First-principles data

crystal; space group; system; functional; remark; weakest principal phosphorus-31 hyperfine coupling [MHz]; ³¹P A-tensor principal component of second-largest magnitude [MHz]; largest-magnitude principal value of the ³¹P hyperfine tensor [MHz]
zinc blende InP; F-43m; cadmium–cadmium defect pair (Cd_In–Cd_In), charge -1, spin 1/2, about C2v symmetry, nucleus: P with 3 In at 2.54 to 2.55 Å and 1 Cd at 2.58 Å, 4.14 Å from the atom with the most spin, mean of 2 alike; HSE06 hybrid DFT; "probably depends on the cell's size; the isotropic part lacks core polarization"; 14.2; 15.2; 130
zinc-blende GaP; F-43m; S on P's site next to a vacancy of Ga, charge -1, spin 1/2, about Cs symmetry, nucleus: P with 4 Ga at 2.36 to 2.41 Å, 3.98 Å from the atom with the most spin, mean of 2 alike; HSE06 hybrid DFT; the isotropic part lacks core polarization; 18.5; 19.4; 63.6